DFT results

Compound & Symmetry & System & Functional & Remark & Computed band gap Eg [eV] \\
\hline
Mo4AlC2As & P-6m2, no. 187 & - & BEEF-vdW & - & 0.00 \\
AlSiP & P3m1, no. 156 & - & HISS+SOC & - & 1.95 \\
ZrPd3Au2 & Cmmm & +2% biaxial strain in the (001) plane & LAK & - & 0.00 \\
W4Se5STe2 & P1, no. 1 & - & rVV10 & doubtful: it relaxed to a cell whose proportions differ from the given one's by over 8% & 0.82 \\
Y4AuZn & P4/mmm, no. 123 & - & LDA & - & 0.00 \\
Ge2STeSe2 & Cm, no. 8 & fixed Si2STeSe2 cell & DD-RSH-CAM & - & 1.89 \\
La2RuAgC & P4/mmm, no. 123 & - & HSE06 & - & 0.00 \\
Sc2InC & R-3m & - & HISS & - & 0.00 \\